When trigonal Li2LaScCd2Sb2As2 (P-3m1, trigonal) is calculated with GGA-PBEsol, the density is 5.68 g/cm³.